| Compound | Symmetry | Theory | Relative contribution of phonon coherences to the lattice thermal conductivity at room temperature (BTE, r2SCAN+U) [%] | Mean relative phonon linewidth at room temperature (r2SCAN+U) [%] |
|---|---|---|---|---|
| GeVO$_4$ | I4$_1$md | Boltzmann equation in r2SCAN+U | 3.48 | 1.5 |